First-principles data

β-Ga$_{2}$Se$_{3}$, under uniaxial strain of +1% in the [001] direction; HSEsol; theoretical bandgap energy 1.99 eV [lab value: unstrained Ga2Se3 (β, Cc): band gap = 1.98 eV (300 K, indirect, optical absorption)]
tetragonal CdLa2O2PdSb2 (space group P-4m2, #115), keeping the La2PdZnSb2O2 lattice; HSE06; density of electronic states g(E) within roughly 0.2 eV on either side of the Fermi level 0.191 states/eV per atom
Fe$_{2}$Mn$_{2}$Pd$_{3}$ (space group R3m, No. 160); r2SCAN (remark: not the ground state); density of electronic states g(E) within roughly 0.2 eV on either side of the Fermi level 0.524 states/eV per atom; spin polarization near the Fermi level -44.17 %; maximum spin magnetic moment on a single atom 3.850 μB
NbCo$_{6}$Ag$_{5}$ (space group Cmmm, No. 65); r2SCAN; magnetic moment per atom 0.86 μ_B/atom
TaAg$_{5}$Zn$_{4}$ (space group P4/mmm, No. 123); r2SCAN; bulk modulus B 116 GPa
LaO$_{2}$ (space group I4$_{1}$/amd, No. 141); SevenNet-l3i5 (machine-learned potential); V/N 21.4 Å³ per atom
NiSbSe$_{4}$ (space group C2/m, No. 12), at a pressure of 0.5 GPa; HSE06; theoretical bandgap energy 0.00 eV
MgBeZn$_{4}$S$_{6}$ (space group Cm, No. 8); evGW0@r2SCAN; theoretical lowest direct band-gap energy E$_{dir}$ 4.449 eV
Al$_{8}$PAs$_{3}$Sb$_{4}$ (space group C2, No. 5), +1.5% [010] uniaxial strain, lateral dimensions fixed; r2SCAN; theoretical bandgap energy 1.55 eV
Sr$_{2}$BaPBi (space group P4/mmm, No. 123); TM; formation energy -0.90 eV/atom
ScSbLa$_{2}$O$_{6}$ (space group R3, No. 146); r2SCAN (remark: doubtful); average electron effective mass 4.02 m0
Ba$_{4}$W$_{2}$SO$_{7}$ (space group C2/m, No. 12); mBEEF; density of electronic states g(E) within roughly 0.4 eV on either side of the Fermi level 0.326 states/eV per atom
Ir$_{3}$Co$_{4}$ (space group Imm2, No. 44); HSE06 (remark: not the ground state); magnetic moment per atom 1.34 μ_B/atom
C$_{3}$H$_{3}$N$_{7}$S$_{3}$ (space group P$\bar{1}$, No. 2); rVV10 (remark: doubtful); harmonic mean of the directional hole effective masses 5.798 m0
ordered Cs1.5Rb0.5KP (space group P3m1, #156); PBEsol; formation energy -0.21 eV/atom
Fe$_{2}$PtAl$_{3}$ (space group P4/mmm, No. 123), under uniaxial strain of -1% in the [100] direction; r2SCAN (remark: doubtful: the k-mesh, or the interpolation on it, may be too coarse); E$_{strain}$ -0.472 meV/atom; uniaxial stress (tension positive) -0.110 GPa
Ti$_{3}$Co$_{7}$ (space group C2/m, No. 12), at a pressure of 2.5 GPa; r2SCAN; V/N 11.3 Å³ per atom
Ag$_{7}$Sn (space group Fmmm, No. 69); PET-OMAD-S (machine-learned potential); bulk modulus B 101 GPa
Al (space group Ia-3); PBEsol; density of electronic states g(E) within roughly 0.2 eV on either side of the Fermi level 0.650 states/eV per atom
NbWB2 (space group Amm2); PBEsol+DMFT; max. long-lived d moment (PM state) 0.000 μB; maximum short-time (τ = 0) d-shell moment 1.678 μB
Cr5B3 (space group I4/mcm), -1.5% biaxial strain in the (001) plane; r2SCAN; density of electronic states g(E) within roughly 0.4 eV on either side of the Fermi level 0.740 states/eV per atom; E$_{strain}$ 8.365 meV/atom; average in-plane stress (tensile positive) -9.943 GPa
VTeS (space group P2/m, No. 10), spin polarization neglected; HISS; density of electronic states g(E) within roughly 0.4 eV on either side of the Fermi level 0.258 states/eV per atom
Zr$_{2}$FeIr (space group P4/mmm, No. 123), ↑↑↓; SCAN+rVV10; magnetic moment per atom 0.11 μ_B/atom
BaSrZrMnO$_{6}$ (space group F$\bar{4}$3m, No. 216), ↑↑↓; HSE06; theoretical bandgap energy 3.52 eV
MgGe$_{3}$S$_{2}$Se$_{2}$ (space group R$\bar{3}$m, No. 166); SevenNet-l3i5 (machine-learned potential); lowest optical phonon frequency at Γ (imaginary shown as negative) -64.54 1/cm
Mo$_{2}$CrN (space group P6$_{3}$/mmc, No. 194); vdW-DF-cx; density of electronic states g(E) within roughly 0.2 eV on either side of the Fermi level 1.083 states/eV per atom; spin polarization near the Fermi level -13.18 %; maximum spin magnetic moment on a single atom 0.924 μB
Zr$_{8}$Rh (space group I4/mmm, No. 139); HSE06; theoretical bandgap energy 0.00 eV
RbCrVCl6 (space group P-31c), +1% biaxial strain in the (0001) plane; PBEsol; V/N 27.4 Å³ per atom
Ti$_{2}$RuCoSb$_{2}$ (space group R3m, No. 160); PBEsol; formation energy -0.55 eV/atom
MgZn$_{2}$Hg$_{2}$Te$_{5}$ (space group Cm, No. 8); r2SCAN; formation energy -0.50 eV/atom
NiVO$_{4}$ (space group P2/c, No. 13), at a pressure of 3 GPa; r2SCAN; V/N 9.1 Å³ per atom
C$_{18}$H$_{14}$O$_{2}$Se$_{2}$ (space group P$\bar{1}$, No. 2), +1.5% equibiaxial strain in (001); r2SCAN+D3(BJ); harmonic mean of the directional hole effective masses 1.290 m0; E$_{strain}$ 0.234 meV/atom; average in-plane stress (tensile positive) 0.232 GPa